{"formula": "HfNbTa2C4", "sg": "P2/m", "xc": "PBEsol", "E_f [eV/atom]": -0.77}
{"formula": "HfRhCuSn", "sg": "F-43m", "xc": "r2SCAN", "E_f [eV/atom]": -0.53}
{"formula": "InGa3N3As", "sg": "Cm", "xc": "r2SCAN", "E_f [eV/atom]": -0.28}
{"formula": "YRu2GeSi", "sg": "I4mm", "xc": "HSE06", "E_f [eV/atom]": -0.96}
{"formula": "ordered PbS0.8Te0.2", "sg": "I-4m2", "xc": "HSE06", "E_f [eV/atom]": -0.33}
{"formula": "NaMgAs", "sg": "P4/nmm", "xc": "PBEsol", "E_f [eV/atom]": -0.62}
{"formula": "TlCdInI2Br4", "sg": "C2", "xc": "TM", "E_f [eV/atom]": -0.93}
{"formula": "In4NP2Sb", "sg": "P3m1", "xc": "r2SCAN", "E_f [eV/atom]": -0.06}
{"formula": "LiInRuH6", "sg": "P312", "xc": "PBEsol", "E_f [eV/atom]": -0.13}
{"formula": "Ba2ZnCu", "sg": "P4/mmm", "xc": "r2SCAN", "E_f [eV/atom]": -0.01}
{"formula": "ordered Ti0.25Hf0.25Zr0.5", "sg": "Cmmm", "xc": "r2SCAN", "E_f [eV/atom]": 0.11}
{"formula": "Cu3In2GaO6", "sg": "C2/m", "xc": "HSE06", "remark": "doubtful: it includes the strain energy of another functional's geometry", "E_f [eV/atom]": -1.27}
{"formula": "Ba3Zn2", "sg": "P-3m1", "xc": "PBEsol", "E_f [eV/atom]": -0.06}
{"formula": "L10 TaIr", "xc": "HSE06", "remark": "doubtful: it includes the strain energy of another functional's geometry", "E_f [eV/atom]": -0.73}
{"formula": "InGaN2", "sg": "P2/m", "xc": "HSE06", "E_f [eV/atom]": 0.17}
{"formula": "CaAgSi3", "sg": "I4mm", "xc": "r2SCAN", "E_f [eV/atom]": -0.14}
{"formula": "La8AgAuAl2", "sg": "I4/mmm", "xc": "r2SCAN", "E_f [eV/atom]": -0.30}
{"formula": "AgIn3P2Te2", "sg": "P-4m2", "xc": "r2SCAN+D3(BJ)", "remark": "doubtful: it includes the strain energy of another functional's geometry", "E_f [eV/atom]": -0.33}
{"formula": "Hf2TaVC4", "sg": "Cmmm", "xc": "WC", "remark": "doubtful: it includes the strain energy of another functional's geometry", "E_f [eV/atom]": -0.73}
{"formula": "ScBN2", "sg": "P2/m", "xc": "PET-OMat-S (machine-learned potential)", "E_f [eV/atom]": -0.50}
{"formula": "HgSnAs2", "sg": "I-42d", "xc": "PET-OMat-S (machine-learned potential)", "E_f [eV/atom]": 0.00}
{"formula": "SnHg4Se5", "sg": "I-4", "xc": "PBEsol", "E_f [eV/atom]": -0.18}
{"formula": "HfSn3S4Se4", "sg": "P3m1", "xc": "HSE06+D3(BJ)", "E_f [eV/atom]": -0.77}
{"formula": "Ti2CAs", "sg": "P63/mmc", "xc": "PBEsol", "E_f [eV/atom]": -0.99}
{"formula": "La6AsPSe4", "sg": "C2/m", "xc": "PET-OMat-S (machine-learned potential)", "E_f [eV/atom]": -1.90}
{"formula": "ZnCdAl2Cl8", "sg": "P1", "xc": "r2SCAN+rVV10", "E_f [eV/atom]": -1.57}
{"formula": "Cs2KRhF6", "sg": "Fm-3m", "xc": "r2SCAN", "E_f [eV/atom]": -2.66}
{"formula": "SbN2F5", "sg": "Immm", "xc": "LDA", "remark": "doubtful: it includes the strain energy of another functional's geometry", "E_f [eV/atom]": -1.82}
{"formula": "Mo2Al", "sg": "I4/mmm", "xc": "RPA@r2SCAN", "E_f [eV/atom]": -0.14}
{"formula": "Al3N2P", "sg": "I-4m2", "xc": "PET-OMAD-S (machine-learned potential)", "E_f [eV/atom]": -0.96}
{"formula": "ZnSnBi2", "sg": "R3m", "xc": "AM05", "remark": "doubtful: it includes the strain energy of another functional's geometry", "E_f [eV/atom]": 0.11}
{"formula": "Ga2AlSb3", "sg": "P31m", "xc": "PET-OMat-S (machine-learned potential)", "E_f [eV/atom]": -0.14}